Simulation summary

InAl<sub>7</sub>N<sub>8</sub> (indium aluminum nitride) in Cm, no. 8, In-site Cr, an ordered alloy
functional: r2SCAN with HSE06 band edges
remark: such peaks were too low in GaN; this method missed its lab check on levels
luminescence band maximum for radiative capture of a hole by the defect with charge 0: 2.15 eV

dissociation of adsorbed CH<sub>2</sub>CO into adsorbed CH<sub>2</sub>C and O on Rh(111)
functional: harmonic transition-state theory on r2SCAN+rVV10//rev-vdW-DF2
remark: the same calculation in rev-vdW-DF2 missed its lab check on barriers; the slab's lower magnetic state isn't used
log10 of the rate constant of the forward reaction in s⁻¹ at 200 °C: -1.7
log10 of the rate constant of the forward reaction in s⁻¹ at 300 °C: 0.9
log10 of the rate constant of the forward reaction in s⁻¹ at 400 °C: 2.7
log10 of the reverse rate constant in s⁻¹ at 300 °C, per site at unit coverages: -2.2
reactive sticking coefficient at 300 °C (log10): -0.1

amorphous Al<sub>2</sub>O<sub>3</sub> bearing 7.2 OH groups per square nanometer, surface Al atom (bonded to 4 O, and to Cl of the adsorbate; 1.5 Å below the adsorbate-free surface's top heavy atom) beside reacted HCl (split into Cl (on Al) and H (on O)), coverage 0.90 per nm²
functional: HSE06 ΔSCF on r2SCAN+rVV10 geometries
remark: its lab check passed, but had no case like this; one small patch, and a learned potential made the glass; the surface is metastable, as it has a lower form; its calibration, in a metal, may not carry over; other products may be lower
Al 2p3/2 core-electron binding energy (CEBE) from the adsorbate-free substrate's vacuum level on a scale anchored to one measured line: 79.91 eV

otherwise hydrogen-covered (0001) face of 4H-SiC with bilayer steps, reaction SiH2Cl2(g) → SiHCl2* + H* (dissociative adsorption; SiHCl2 goes to the C atom and H to the Si atom) at an atom of a step's edge and a top atom bonded to it (bare C and bare Si), 2.62 nm² cell
functional: r2SCAN+rVV10
remark: not checked against measurements
adsorption energy before reaction (negative if bound): -0.66 eV
energy of reaction, from isolated reactants to product: -2.64 eV

Al<sub>2</sub>O<sub>3</sub>/GaN(0001) interface, model's 13 O atoms bonded to two Al and one Ga in the amorphous Al2O3 in a stack
functional: PBEsol on HSE06 geometries
remark: atoms' shifts narrowly missed their lab check; one small model of the interface; the glass has partly ordered
avg. initial-state O 1s CLS vs. mean BE in the a-Al<sub>2</sub>O<sub>3</sub> interior: 0.03 eV
lowest initial-state shift ΔE<sub>B</sub> of the O 1s level relative to its mean in the interior of the amorphous Al<sub>2</sub>O<sub>3</sub>: -0.42 eV
O 1s ΔBE_max (initial state, vs. a-Al<sub>2</sub>O<sub>3</sub> interior mean): 0.68 eV

ruthenium monoaluminide in Pm-3m, no. 221, V_Al–P complex, P next to 8 Ru and 6 Al, including the vacancy's formation, P taken from PH3 with release of H2, removed Al referred to the pure element
functional: r2SCAN+rVV10 on rescaled r2SCAN geometries
remark: not checked against measurements
solution energy E<sub>sol</sub> excluding zero-point energy: -0.37 eV
solution energy including r2SCAN zero-point energy: -0.57 eV

Ta adatom on CuAl<sub>2</sub>-structured Ta<sub>2</sub>Si(101) with mixed Si–Ta termination, ideal cut, lowest-energy termination
functional: r²SCAN
remark: this method missed its lab check on pure metals' adatoms; its lowest form is Ta on Si's site plus Si adatom; a lower path may exist; this ideal face wouldn't be stable in equilibrium
barrier height for migration crosswise to [-1-11]: 2.76 eV
sum of formation and migration energies for diffusion across [-1-11], stoichiometric composition at 300 °C: 3.07 eV
migration barrier across [-1-11] relative to the lowest metastable state on the path: 2.51 eV

gaseous CH2Br2⁻, doublet, in loosely held pieces, anion of: dibromomethane
functional: ωB97X-D3(BJ)
ZPE: 0.630 eV
lowest harmonic vibrational frequency: 38 cm^-1
highest harmonic frequency: 3302 cm^-1

elementary step SiBrCl<sub>3</sub>* → SiCl<sub>3</sub>* + Br* on the Si-terminated (210) surface of TiSi (cell with b < c < a)
functional: harmonic transition-state theory on rev-vdW-DF2
remark: this method missed its lab check on barriers
log10 of the rate constant of the forward reaction in s⁻¹ at 200 °C: 9.4
log10 of the rate constant of the forward reaction in s⁻¹ at 300 °C: 10.0
log10 of the rate constant of the forward reaction in s⁻¹ at 400 °C: 10.3
log10 of the reverse rate constant in s⁻¹ at 300 °C, per site at unit coverages: -5.8
reactive sticking coefficient at 300 °C (log10): -1.2

Ag substituting for one Ru atom at a depth of 4.2 Å in Ru/Si-terminated RuSi(110) (CsCl structure)
functional: rev-vdW-DF2
remark: run without spin, though it may be magnetic
Ag height above the topmost atoms of the clean surface: -4.23 angstrom
off-center displacement of Ag: 0.02 angstrom
closest silver–silicon contact distance: 2.63 angstrom
closest silver–ruthenium contact distance: 2.84 angstrom
QTAIM charge of Ag: -0.25 e
maximal displacement magnitude among host atoms: 0.16 angstrom

SiIN(C(CH<sub>3</sub>)(NCH<sub>3</sub>))(CH<sub>3</sub>)* → Me-amd* + SiI* on Si-terminated IrSi(011) (b < a < c), Me-amd: N,N'-dimethylacetamidinate
functional: r2SCAN+rVV10//rev-vdW-DF2
remark: not checked against measurements; an adsorbate has partly split
reaction energy at infinite separation of the adsorbed species: 0.52 eV

organosilica glass (SiCOH) with Si:CH3 = 3:1 (model composition Si<sub>30</sub>C<sub>10</sub>O<sub>55</sub>H<sub>30</sub>), one N2 molecule, at one cell's lowest site, centred 2.51 Å from the nearest atom of the undisturbed glass, closest contact N to H 2.62 Å, at rest
functional: r2SCAN+rVV10
remark: the glass is a bond-switching model; a structure isn't fully relaxed
molecular Bader charge: -0.01 e
bond length r of the molecule: 1.112 angstrom
maximum host-atom displacement: 1.89 angstrom
deformation energy of the glass: 0.01 eV

an O vacancy holding two H in amorphous In-Ga-Zn oxide (In:Ga:Zn = 1:3:2), mean over sites
functional: HISS
remark: a learned potential made the glass; not checked against measurements
smallest activation energy for an elementary H jump between metal cations, charge state 0: 0.82 eV
smallest single-jump barrier from two H on metal atoms to molecular H<sub>2</sub> in the 0 charge state: 1.62 eV
minimum elementary-step reaction barrier from two metal-coordinated H to one metal-coordinated H plus a hydroxyl (defect charge 0): 1.71 eV

rutile TiO2 with 2 Ce for Ti in 8 formula units, one quasi-random cell, stress-free, space group P1, the ideal rutile cell's axes a ≤ b
functional: r2SCAN+rVV10
remark: not checked against measurements; the rutile cell is partly reconstructed
lattice parameter a: 4.648 angstrom
b: 4.760 angstrom
lattice parameter c: 3.112 angstrom
cell volume divided by the number of formula units: 34.42 Å³
largest deviation of α, β or γ from 90°: 1.2 degrees

cobalt monoboride in Pnma, no. 62, r2SCAN structure, axes b < c < a
functional: PBEsol
remark: it has a gap, or nearly one, in some functional, so may be no metal
ballistic conductance per unit area across the (111) plane: 0.0616 ×10¹⁵ S/m²

gas-phase ligand exchange Mo((CH3)3CN)2(N(CH3)2)2 + Si2H6 → MoH((CH3)3CN)2(N(CH3)2) + CH3N(CH3)SiH2SiH3
functional: transition-state theory with Eckart tunneling on PBE0-D3(BJ)//ωB97X-D3(BJ)
remark: not checked against measurements
log10 k at 100 °C (high-pressure limit, k in cm³ molecule⁻¹ s⁻¹): -22.0
log10 k at 200 °C (high-pressure limit, k in cm³ molecule⁻¹ s⁻¹): -20.9
log10 k at 300 °C (high-pressure limit, k in cm³ molecule⁻¹ s⁻¹): -20.1
log10 k at 400 °C (high-pressure limit, k in cm³ molecule⁻¹ s⁻¹): -19.5